{"compound": "InGaZnO4 with an amorphous structure", "system": "Zn atom (bonded to 4 O; 3.85 Å from the defect) at interstitial H (charge -1; as H on metal; nearest metals In at 1.8 Å, In at 2.2 Å, Zn at 2.4 Å, Ga at 3.1 Å and Ga at 3.3 Å)", "method": "LAK on r²SCAN geometries", "remark": "such values missed their lab check; a learned potential made the glass; usually not the lowest form at this charge; includes a lasting rearrangement of the glass; the sign means little, as η is near 1", "quadrupole coupling C_Q of ⁶⁷Zn [MHz]": -17.0}
{"compound": "cubic carbon", "space_group": "Fd-3m", "system": "As–H defect pair (As(C)–H(i)), net spin 0 μB at charge +2 and 1 μB at charge +1", "method": "r²SCAN", "remark": "the pair isn't bound at some charges; such barriers missed their lab check, and real ones can be far lower", "classical capture barrier from the configuration-coordinate curves (hole capture at charge +1) [eV]": 0.10}
{"compound": "amorphous oxide of Ga and Zn in the atomic ratio 5:1", "system": "Ga atom (bonded to 4 O; 3.00 Å from the defect) at an O vacancy (charge +2; the missing O was bonded to 3 Ga; nearest metals Ga at 1.9 Å, Ga at 2.2 Å, Ga at 2.3 Å, Ga at 3.0 Å and Ga at 3.5 Å)", "method": "r²SCAN", "remark": "such values missed their lab check; a learned potential made the glass", "quadrupole coupling C_Q of ⁷¹Ga [MHz]": -17.5, "field-gradient asymmetry η": 0.60}
{"compound": "orthorhombic hafnium dioxide", "space_group": "Pca2_1", "system": "Mg–N defect pair (Mg(Hf)–N(O)), charge +3, at a 3-fold site of O, C1 symmetry, local vibrational mode: the highest of 3", "method": "r²SCAN", "share of the mode's kinetic energy (on the defect's N)": 0.56, "share of the mode's kinetic energy (on an O 1.27 Å from the defect's N)": 0.22, "share of the mode's kinetic energy (on an O 1.26 Å from the defect's N)": 0.22}
{"compound": "H-passivated Ge(111) (one H per top Ge atom) in which 0.8 H/nm² have been swapped for Br", "system": "1.25 nm² cell", "method": "RPBE//r²SCAN+rVV10", "remark": "r2SCAN+rVV10 missed its lab check on level shifts", "shift of the vacuum level from the unmodified surface (against the potential deep in the slab) [eV]": 0.28}
{"compound": "Ru(dmbd)(CO)3* → Ru(CH3C(CH)C(CH2)CH3)(CO)3* + H* on Ru(0001) with 3.8 NH nm⁻² preadsorbed", "system": "1.59 nm² cell, dmbd: 2,3-dimethylbutadiene", "method": "rev-vdW-DF2", "remark": "this method missed its lab check on clean surfaces' barriers; a ligand is bound by another atom than usual; DFT didn't follow the whole path", "activation barrier from the adsorbed reactant [eV]": 0.60}
{"compound": "short-circuited Mo(110)/HfO2(001)/Mo(110) capacitor with a polar Pca2_1 film", "system": "8 cation planes thick, bcc Mo strained to fit the film, abrupt single-domain model, polarization counted from cubic fluorite, with 1/2 O added for each outermost cation at its top interface, polarized away from the top interface", "method": "PBEsol on r²SCAN+rVV10 geometries", "remark": "the same calculation in HSE06 missed its lab check", "electron barrier (interface that the polarization points away from) [eV]": 1.50, "electron barrier (interface that the polarization points toward) [eV]": 2.10, "hole barrier (interface that the polarization points away from) [eV]": 2.91, "hole barrier (interface that the polarization points toward) [eV]": 2.31}
{"compound": "Ti-substituted Pca2₁ ZrO2, 12.5% of cation sites", "system": "(001) film at -2% biaxial strain, one quasi-random Zr28Ti4O64 cell, uniform polarization reversal with the polar and spacer layers swapping roles", "method": "r²SCAN", "remark": "not checked against measurements", "switching barrier [meV per formula unit]": 43.9, "energy of the reversed state relative to the start, with the dopants left in place [meV per formula unit]": 0.0, "spontaneous polarization (half the charge switched along c) [μC/cm²]": 58.7}
{"compound": "near-interface Ga dangling bond (three N neighbours) with an extra H, Al2SiO5 on GaN(0001)", "system": "0.8 Å into the GaN from interface 1, the Ga face, (0001), of GaN against Al2SiO5", "method": "HSE", "remark": "one site in one model; a lower structure may be missing; not checked against measurements", "passivation reaction energy (negative if exothermic) exchanging atoms with H2 molecules (Fermi level at mid-gap of GaN) [eV]": 0.46}
{"compound": "SiO2 on biaxially strained Si0.75Ge0.25(001) (in-plane lattice constant of Si)", "system": "Si dangling bond (backed by two Si and one Ge, a centre of the Pb family) near the interface, 0.9 Å into the Si0.75Ge0.25 from interface 1, total charge 0, reaction: Si• + H2S → Si-SH + H", "method": "HSE06 + transition-state theory with a kT/h prefactor", "remark": "one path at one site in one model; the bonds that change differ from those named; the released atom ends up bonded, not free; an end point may not be fully relaxed; not checked against measurements", "log10 of the zero-point-corrected forward rate per second (at 125 °C)": 8.8, "log10 of the zero-point-corrected forward rate per second (at 400 °C)": 10.7, "log10 of the zero-point-corrected reverse rate per second (at 125 °C)": 3.2, "log10 of the zero-point-corrected reverse rate per second (at 400 °C)": 7.4}
{"compound": "the aqueous cleavage of the Si-N bond of SiF3-NHCH3 (a cluster model of SiCN) by water", "system": "3 further explicit waters, in pure water, associative path", "method": "ωB97M-V/C-PCM//B3LYP-D4", "remark": "this method missed its lab check; a structure keeps a stray imaginary mode", "Gibbs energy of the second transition state relative to the separated reactants (H transfer, 25 °C) [kJ/mol]": 25.4}
{"compound": "bare AlN(10-10)", "system": "band of the C-H stretch of CH3 bonded to N (the 2nd highest in wavenumber of 6 such; 2 modes per cell) at the reacting site after the step Hf(NMe2)4 → Hf(NMe2)3* + NMe2*, 0.9 nm² cell", "method": "rev-vdW-DF2", "remark": "not checked against measurements; the product may have lower forms", "infrared intensity (per cell, field normal to the surface) [km/mol]": 0.3}
{"compound": "antipolar orthorhombic (Pbca) ZrO2 co-doped with 6.25 cat.% Si and 6.25 cat.% Ce", "system": "stress-free, one quasi-random Zr28Si2Ce2O64 cell", "method": "HSE06 on r²SCAN+rVV10 geometries", "remark": "not checked against measurements", "energy relative to the polar Pca21 phase [meV per formula unit]": 9.8}
{"compound": "an O vacancy with added Cl near the interface of orthorhombic HfO2(100) on amorphous SiO2", "system": "0.3 Å into the orthorhombic HfO2 from interface 1", "method": "TASK", "remark": "one site in one model; a metastable level in HSE06; the passivant doesn't stay bonded at the defect; includes a wider rearrangement of the stack; its depth differs with its charge; the same calculation in HSE06 missed its lab check", "transition level above valence band of orthorhombic HfO2 (+3/+2) [eV]": 1.86}
{"compound": "bare Ir(111)", "system": "ordered monolayer of the amine C10H6F17N (R-NH2 → RNH2*, R = 1H,1H,2H,2H-perfluorodecyl), 3.14 molecules per nm², 2 per cell", "method": "r²SCAN+rVV10 on rev-vdW-DF2 geometries", "remark": "not checked against measurements", "work function of the uncoated surface [eV]": 5.65}
{"compound": "amorphous Ta2O5 with 4.7 OH per nm²", "system": "surface O atom (bonded to 2 Ta; 1.9 Å below the adsorbate-free surface's top heavy atom) beside the adsorbed product of the step O-H* + TaCl5 → O-TaCl4* + HCl, coverage 0.79 per nm²", "method": "HSE06 ΔSCF on r²SCAN+rVV10 geometries", "remark": "its lab check passed, but had no case like this; one small patch, and a learned potential made the glass; the surface is metastable, as it has a lower form; the product may have lower forms", "core-level O 1s binding energy (from the vacuum level of the adsorbate-free surface, calibrated to one measured line) [eV]": 534.67, "core-level O 1s binding-energy shift (relative to the substrate's own line) [eV]": -0.65}
{"compound": "Hf(N(CH3)2)4(g) + CH3OH(g) → Hf(N(CH3)2)3(CH3O)(g) + HN(CH3)2(g)", "method": "transition-state theory with Eckart tunneling on PBE0-D3(BJ)//ωB97X-D3(BJ)", "remark": "the same calculation in ωB97M-V missed its lab check on rates; overstated, as the saddle lies below the reactants", "log10 of the rate constant in cm³ molecule⁻¹ s⁻¹ (100 °C, high-pressure limit)": -10.0, "log10 of the rate constant in cm³ molecule⁻¹ s⁻¹ (200 °C, high-pressure limit)": -11.0, "log10 of the rate constant in cm³ molecule⁻¹ s⁻¹ (300 °C, high-pressure limit)": -11.6, "log10 of the rate constant in cm³ molecule⁻¹ s⁻¹ (400 °C, high-pressure limit)": -12.0}
{"compound": "bixbyite indium sesquioxide", "space_group": "Ia-3", "system": "Al–N defect pair (Al(In)–N(O)), charge 0, C1 symmetry, local vibrational mode: the 2nd highest of 3, in a phonon gap", "method": "r²SCAN", "remark": "its lab check passed, but had no case like this", "harmonic wavenumber [cm-1]": 277, "harmonic wavenumber (¹⁵N in place of ¹⁴N at the defect's N) [cm-1]": 276}
{"compound": "beta-silicon nitride", "system": "interstitial Rh (Rh(i)), charge +1, spin 1, about S6 symmetry", "method": "DD-PBE0 on HSE06 geometries", "net spin on all the N atoms [electrons]": 0.36, "net spin on all the Rh atoms [electrons]": 1.64, "net spin on all the Si atoms [electrons]": 0.00}
{"compound": "thermal ALD of Al3Ta on Al-terminated Al3Ta(110) using TaCl5, Al(CH3)3 and H2 in sequence", "system": "doses: 10 Pa for 2 s then 100 Pa for 10 s then 100 Pa for 10 s, with 5 s purges", "method": "a mean-field microkinetic model on RPBE//rev-vdW-DF2 (worse than guessing on published processes)", "remark": "this model missed its lab check; saturation is unsure, as dense layers rebuild the surface; growth, off the film's composition, with solid TaC favoured; the amount may depend on the film's assumed reach; the co-reactant alone keeps depositing its own metal; not yet steady", "net Al growth per cycle (300 °C) [atoms/nm²]": 0.27, "net Ta growth per cycle (300 °C) [atoms/nm²]": 0.75}
{"compound": "hydrogen interstitial (H_i) in the vicinity of the SiO2–4H-SiC(11-20) interface", "system": "1.5 Å into the 4H-SiC from interface 1, bonded to 1 C + 1 Si at charge +1, bonded to 2 Si at charge -1", "method": "HSE", "remark": "one site in one model; this method missed its lab check", "effective correlation energy U (charge 0) [eV]": -0.30}
{"compound": "one Mo atom on free-standing monolayer 1T-HfSe2 with two Se vacancies, one in each face and as close as they can be", "method": "r²SCAN+rVV10", "remark": "this method missed its lab check; the empty opening is metastable", "energy relative to bulk Mo (at its deepest site) [eV]": 2.12, "energy relative to an adatom on the pristine sheet (at its deepest site) [eV]": -1.14}
{"compound": "amorphous oxide of In and Zn in the atomic ratio 2:1", "system": "Zn atom (bonded to 4 O; 2.03 Å from the defect) at an O vacancy (charge +2; the missing O was bonded to 2 In and 2 Zn; nearest metals Zn at 2.0 Å, In at 2.2 Å, Zn at 2.3 Å, In at 2.4 Å and In at 3.6 Å)", "method": "LAK on r²SCAN geometries", "remark": "such values missed their lab check; a learned potential made the glass; includes a lasting rearrangement of the glass", "quadrupole coupling C_Q of ⁶⁷Zn [MHz]": 46.5}
{"compound": "anosovite-type tantalum(V) nitride", "system": "interstitial Pd (Pd(i))", "method": "DD-RSH-CAM", "remark": "a lower state may be missing; a charge may not be stable; this method missed its lab check on levels", "zero phonon line (hole capture at charge +1) [eV]": 1.30, "relaxation energy (hole capture at charge +1) [eV]": 0.83, "mean phonon energy (hole capture at charge +1) [meV]": 48, "lower bound on the Huang Rhys factor (hole capture at charge +1)": 17.2, "classical barrier to nonradiative capture (hole capture at charge +1) [eV]": 0.07}
{"compound": "cubic purple gold", "space_group": "Fm-3m", "system": "isolated [110] nanowire with a diameter of 1.16 nm, made, 25 atoms per repeat, as Al16Au9", "method": "PBEsol + non-self-consistent spin-orbit coupling on rescaled r²SCAN geometries", "density of states at the Fermi level [states/(eV atom)]": 0.397}
{"compound": "InGaZnO4 (space group R3m) with 4% Ta substitution on the Ga sublattice (4.9×10²⁰ cm⁻³)", "system": "crystal with Ga and Zn in separate layers, periodic array of neutral dopants, at the undoped r2SCAN lattice, no spin-orbit coupling", "method": "TASK on r²SCAN geometries", "remark": "not checked against measurements", "Fermi level above the conduction band edge (undoped host with as many electrons in jellium) [eV]": 1.061}
{"compound": "a Ga dangling bond (backed by three N) near the interface of SiO2 on the polar faces of GaN", "system": "0.7 Å into the GaN from interface 1, the Ga face, (0001), of GaN against SiO2, total charge 0, reaction: among the atoms of Ga-H + H′2, a step that breaks Ga-O, Ga-H and H-H and forms Ga-H and H-H", "method": "HISS", "remark": "one path at one site in one model; a more direct path may be much lower; not checked against measurements", "forward barrier [eV]": 0.95}
{"compound": "cubic niobium mononitride", "space_group": "Fm-3m", "system": "under a constant hydrostatic pressure of 4 GPa, in tension along [100], other stresses relaxed, stress and strain counted from the hydrostatic state", "method": "r²SCAN", "remark": "in r2SCAN the structure is unstable, or nearly so, even before it's strained", "strain enthalpy (at 15% tensile strain) [meV/atom]": 241.0, "strain enthalpy (at 17.5% tensile strain) [meV/atom]": 291.6}
{"compound": "the reaction MoBr4* → MoBr3* + Br* on Si-terminated tetragonal MoSi2(112) precovered with 5.6 I per nm²", "system": "1.24 nm² cell", "method": "harmonic transition-state theory on rev-vdW-DF2", "remark": "this method missed its lab check on clean surfaces' barriers; the surface itself rearranges; the layer rearranges into a higher form than its reference, and a lower one may exist; the search may have missed a lower arrangement of the layer; may be too fast, as any rise to the separated fragments isn't counted", "log10 of the forward rate constant in s⁻¹ (200 °C)": 3.0, "log10 of the forward rate constant in s⁻¹ (300 °C)": 4.6, "log10 of the forward rate constant in s⁻¹ (400 °C)": 5.8, "log10 of the reaction probability per collision from the gas (300 °C, if the layer doesn't block it)": -11.9}
{"compound": "h-boron nitride", "space_group": "P6_3/mmc", "system": "C–Si defect pair (C(B)–Si(B)), at the measured lattice, charge +1, spin 1/2, about C1 symmetry, nucleus: N with 1 C at 1.34 Å, 1 B at 1.48 Å and 1 Si at 1.74 Å, 1.74 Å from the atom with the most spin", "method": "r²SCAN on HSE06 geometries", "remark": "in a test radical the isotropic part was over 25% off the all-electron value", "isotropic ¹⁴N hyperfine coupling a [MHz]": 26.4, "axial ¹⁴N hyperfine coupling b (A∥ = a + 2b) [MHz]": 2.28}
{"compound": "bare (111)-oriented Rh", "system": "band of the antisymmetric deformation of CH3 bonded to N (the higher in wavenumber of 2 such; 2 modes per cell) at the reacting site before the step NMe2* + H* → HNMe2 (earlier: HNMe2 dissociates at a bond to H), 1.0 nm² cell", "method": "r²SCAN+rVV10", "remark": "such values missed their lab check in r2SCAN+rVV10", "harmonic wavenumber of the band's lowest mode [cm-1]": 1451, "harmonic wavenumber of the band's highest mode [cm-1]": 1469}
{"compound": "cubic SrTiO3 (Pm-3m) containing 1.0×10²¹ cm⁻³ substitutional Ce on Sr sites (6.25% site fraction)", "system": "periodic array of neutral dopants, at the undoped r2SCAN lattice, no spin-orbit coupling", "method": "TASK on r²SCAN geometries", "remark": "not checked against measurements; forms that distort the whole host were lower", "dopant scattering potential for electrons (rms matrix element times cell volume, between states 0.80 Å⁻¹ apart and 0.09 eV from the band edge) [eV Å³]": 12}